DFT results

Al3Se2S [P3m1, No. 156], under 3 GPa pressure | HSE06+D3(BJ) | computed direct gap E_g,dir 3.105 eV
foordite (SnNb2O6) | evGW0@r2SCAN | computed direct gap E_g,dir 3.433 eV
C6F8O4 [P-1], -1.5% uniaxial strain along [100] | DFT-LDA | computed direct gap E_g,dir 3.039 eV
MgAg2SnSe4 [I-42m], +1.5% biaxial strain in the (110) plane, other dimensions held | TPSSh | computed direct gap E_g,dir 0.835 eV
CdZnSnO4 [Pmma] | GGA-PBEsol | computed direct gap E_g,dir 0.569 eV
ordered Zr0.75Hf0.25O2 [Pmm2, No. 25] | HSE06@PBE | computed direct gap E_g,dir 6.282 eV
LiO2F [P42/ncm, No. 138] | HSE06+D3(BJ) | computed direct gap E_g,dir 3.711 eV
WY6O12 [R-3, No. 148], +2% [0001] uniaxial strain | HSE | computed direct gap E_g,dir 4.742 eV | strain energy 3.340 meV atom⁻¹ | uniaxial tensile stress (negative in compression) 4.027 GPa
TiMgCl6 [R-3, No. 148] | HISS | computed direct gap E_g,dir 3.851 eV | G_VRH 21.51 GPa | Hill-averaged Young's modulus 50.04 GPa | second-order elastic constant C11 45.62 GPa | second-order elastic constant C12 2.77 GPa | second-order elastic constant C13 17.60 GPa
Mg2PN3 [Cmc21], -0.75% uniaxial strain along [001] | RS-DDH | computed direct gap E_g,dir 6.486 eV | median of the optical transition energies 11.55 eV
C20H20S2 [P-1, No. 2], under 2 GPa pressure | HSE06+D3 | computed direct gap E_g,dir 3.356 eV
ordered Zr0.75Ti0.25S2 [R-3m, No. 166], under 1 GPa pressure | r2SCAN+D3(BJ) | computed direct gap E_g,dir 0.631 eV
Pb5S2Se2Te [C2/m, No. 12] | HSE | computed direct gap E_g,dir 0.777 eV | harmonic average of the effective mass of holes over crystal directions 0.129 m_0
InAl5P2Sb4 [Cm] | evGW@r2SCAN | computed direct gap E_g,dir 1.165 eV
Zn3Cd3S2Se4 [Pm, No. 6], (001) in-plane biaxial strain of +1.6%, no out-of-plane cell relaxation | HSE | computed direct gap E_g,dir 1.718 eV
ordered Ga0.375Al0.625As [Cm, No. 8], +2.25% [001] uniaxial strain | HSE06@PBE | computed direct gap E_g,dir 1.642 eV